Computed values

PBEsol+D3 predicts that barium magnesium oxide (Ba₃MgO₄) [P6₃/mmc] has a conduction-band effective mass of 0.24 m_0.
WC predicts that barium nickel zinc bromide (BaNiZnBr₆) [P312] has a conduction-band effective mass of 2.53 m_0.